LAK on r2SCAN geometries run on InGaZnO4 with an amorphous structure, O atom (bonded to 1 In and 2 Ga; 2.88 Å from the defect) at interstitial H (charge -1; as H on metal; nearest metals Ga at 1.9 Å, In at 1.9 Å, Ga at 3.2 Å, Ga at 3.2 Å and Ga at 3.4 Å) (remark: such values missed their lab check; a learned potential made the glass; usually not the lowest form at this charge; includes a lasting rearrangement of the glass) finished: ¹⁷O quadrupole coupling C_Q (eQV_zz/h) = 5.44 MHz